DFT results

tetragonal Pt5PbSi (P4/mmm) / r2SCAN meta-GGA / elastic constant (C11) 278 GPa / elastic constant (C12) 209 GPa / elastic constant (C13) 140 GPa / elastic constant (C33) 272 GPa / elastic constant (C44) 45.8 GPa / elastic constant (C66) 122 GPa
triclinic C17H16N2O4S (P-1) / r2SCAN+rVV10 / electron mass (along [1−10]) 1.5 m_e / electron mass (at 13° from [111]) 33 m_e / electron mass (at 11° from [11−1]) 50 m_e
cubic SrYAl4 (F-43m) / r2SCAN meta-GGA / mean Bader charge (Sr) 1.15 e / mean Bader charge (Y) 1.43 e / mean Bader charge (Al) -0.65 e
orthorhombic Li2UO3 (Cmmm) / HSE06 hybrid DFT / sizes of the largest moments within atomic spheres (U) 1.66 μB
YScTe2 (R3m) / r2SCAN+rVV10 / nearest neighbours (Sc–Te) 2.88 Å / nearest neighbours (Y–Te) 3.06 Å
RbKCdO2 (I4mm) / r2SCAN meta-GGA / distance to the next valence band 0.00 eV
NdCo2B2 (P21/c) / r2SCAN meta-GGA / permittivity at 633 nm (ε1) -1.7 / permittivity at 633 nm (ε2) 22
SrCr2PaO8 (I-4m2) / r2SCAN+U / nearest neighbours (Cr–O) 1.69 Å / nearest neighbours (Pa–O) 2.24 Å / nearest neighbours (Sr–O) 2.41 Å
cubic Ca19Ag8N7 (Fm-3m) / r2SCAN meta-GGA / elastic constant (C11) 84.8 GPa / elastic constant (C12) 29.2 GPa / elastic constant (C44) 18.8 GPa
orthorhombic Sr6Bi3O (Cmc21) / r2SCAN+rVV10 / states at Fermi level with spin-orbit coupling 0.41 per eV per atom
orthorhombic Sc2TiPd5 (Pbam) / r2SCAN meta-GGA / mean interband ε2 from 800 to 2500 nm 36
tetragonal Cs2Th(PO4)2 (I41/amd) / r2SCAN meta-GGA / electrons per atom (filled shells, Cs 5p) 5.9 / band centre from the valence band top (filled shells, Cs 5p) -6.39 eV / electrons per atom (filled shells, Th 6d) 1.4 / band centre from the valence band top (filled shells, Th 6d) -3.46 eV / electrons per atom (filled shells, Th 5f) 0.6 / band centre from the valence band top (filled shells, Th 5f) -2.17 eV